Simulation summary

| compound | symmetry | method | result |
|---|---|---|---|
| Ba₃CeO₉Sn₂ | P3̄m1, trigonal | r²SCAN | electrons per atom (filled shells, Sn 5s) 0.7; band centre from the valence band top (filled shells, Sn 5s) -6.04 eV; electrons per atom (filled shells, Sn 5p) 0.9; band centre from the valence band top (filled shells, Sn 5p) -3.35 eV; electrons per atom (filled shells, O 2p) 5.1; band centre from the valence band top (filled shells, O 2p) -1.51 eV |
| CGe₂Sc₂V₂ | I4/mmm, tetragonal | r²SCAN | electrons per atom (filled shells, Sc 3d) 1.8; band centre from the Fermi level (filled shells, Sc 3d) -2.29 eV; electrons per atom (filled shells, V 3d) 3.9; band centre from the Fermi level (filled shells, V 3d) -2.34 eV; electrons per atom (filled shells, Ge 4s) 1.4; band centre from the Fermi level (filled shells, Ge 4s) -9.07 eV |
| O₉W₂Y₂ | Pbcn, orthorhombic | r²SCAN | electrons per atom (filled shells, Y 4d) 1.2; band centre from the valence band top (filled shells, Y 4d) -2.36 eV; electrons per atom (filled shells, W 5d) 3.1; band centre from the valence band top (filled shells, W 5d) -4.79 eV; electrons per atom (filled shells, O 2p) 4.8; band centre from the valence band top (filled shells, O 2p) -2.70 eV |
| CuGa₂Pt₈ | C2/m, monoclinic | r²SCAN | electrons per atom (filled shells, Ga 4p) 2.2; band centre from the Fermi level (filled shells, Ga 4p) -5.01 eV |
| Mo₅W₆Zr | Immm, orthorhombic | r²SCAN | electrons per atom (filled shells, Zr 4d) 3.3; band centre from the Fermi level (filled shells, Zr 4d) -2.38 eV; electrons per atom (filled shells, W 5d) 4.8; band centre from the Fermi level (filled shells, W 5d) -2.72 eV; electrons per atom (filled shells, Mo 4d) 5.2; band centre from the Fermi level (filled shells, Mo 4d) -2.86 eV |
| O₇V₂Y₂ | P1̄, triclinic | r²SCAN+U | electrons per atom (filled shells, Y 4d) 1.1; band centre from the valence band top (filled shells, Y 4d) -4.99 eV; electrons per atom (filled shells, V 3d) 3.0; band centre from the valence band top (filled shells, V 3d) -4.28 eV; electrons per atom (filled shells, O 2p) 4.9; band centre from the valence band top (filled shells, O 2p) -4.59 eV |
| ordered CoIn₀.₂Al₀.₈ | P4/mmm, tetragonal | r²SCAN | electrons per atom (filled shells, Co 3d) 8.1; band centre from the Fermi level (filled shells, Co 3d) -1.86 eV; electrons per atom (filled shells, In 5s) 1.0; band centre from the Fermi level (filled shells, In 5s) -7.00 eV; electrons per atom (filled shells, In 5p) 2.4; band centre from the Fermi level (filled shells, In 5p) -4.31 eV |
| BaPd2In2 | P4/nmm | r²SCAN | electrons per atom (filled shells, Ba 5p) 5.9; band centre from the Fermi level (filled shells, Ba 5p) -13.63 eV; electrons per atom (filled shells, Pd 4d) 9.4; band centre from the Fermi level (filled shells, Pd 4d) -2.89 eV; electrons per atom (filled shells, In 5s) 1.4; band centre from the Fermi level (filled shells, In 5s) -5.46 eV |
| Mg₂MnO₆Ta | P2₁/m, monoclinic | r²SCAN+U | electrons per atom (filled shells, Mn 3d) 4.9; band centre from the valence band top (filled shells, Mn 3d) -3.80 eV; electrons per atom (filled shells, Ta 5d) 2.4; band centre from the valence band top (filled shells, Ta 5d) -5.19 eV; electrons per atom (filled shells, O 2p) 5.1; band centre from the valence band top (filled shells, O 2p) -3.54 eV |
| K₂MoOS₃ | Pnma, orthorhombic | r²SCAN+rVV10 | electrons per atom (filled shells, S 3p) 4.7; band centre from the valence band top (filled shells, S 3p) -1.66 eV |
| NiPtSb₄ | P2/m, monoclinic | r²SCAN | electrons per atom (filled shells, Ni 3d) 8.9; band centre from the Fermi level (filled shells, Ni 3d) -2.59 eV; electrons per atom (filled shells, Pt 5d) 9.0; band centre from the Fermi level (filled shells, Pt 5d) -4.24 eV; electrons per atom (filled shells, Sb 5s) 1.7; band centre from the Fermi level (filled shells, Sb 5s) -9.61 eV |
| CuCd2V2O8 | P-1 | r²SCAN+U | electrons per atom (filled shells, Cu 3d) 9.2; band centre from the valence band top (filled shells, Cu 3d) -3.39 eV; electrons per atom (filled shells, Cd 4d) 9.9; band centre from the valence band top (filled shells, Cd 4d) -6.46 eV; electrons per atom (filled shells, V 3d) 2.9; band centre from the valence band top (filled shells, V 3d) -3.34 eV |
| BaPd₂Zn | R3̄m, rhombohedral | r²SCAN | electrons per atom (filled shells, Ba 5p) 6.0; band centre from the Fermi level (filled shells, Ba 5p) -13.73 eV; electrons per atom (filled shells, Pd 4d) 9.6; band centre from the Fermi level (filled shells, Pd 4d) -2.75 eV; electrons per atom (filled shells, Zn 3d) 10; band centre from the Fermi level (filled shells, Zn 3d) -7.14 eV |
| AgAu₃Ba₂Ga₄ | P4̄m2, tetragonal | r²SCAN | electrons per atom (filled shells, Ba 5p) 6.0; band centre from the Fermi level (filled shells, Ba 5p) -13.52 eV; electrons per atom (filled shells, Ag 4d) 9.8; band centre from the Fermi level (filled shells, Ag 4d) -5.19 eV; electrons per atom (filled shells, Au 5d) 9.6; band centre from the Fermi level (filled shells, Au 5d) -4.90 eV |
| AgCa₄Pd | C2/c, monoclinic | r²SCAN | electrons per atom (filled shells, Pd 4d) 9.7; band centre from the Fermi level (filled shells, Pd 4d) -3.06 eV; electrons per atom (filled shells, Ag 4d) 9.9; band centre from the Fermi level (filled shells, Ag 4d) -5.10 eV |
| AuSr₅Zn₂ | I4/mcm, tetragonal | r²SCAN | electrons per atom (filled shells, Au 5d) 9.9; band centre from the Fermi level (filled shells, Au 5d) -4.45 eV; electrons per atom (filled shells, Zn 3d) 10; band centre from the Fermi level (filled shells, Zn 3d) -7.31 eV |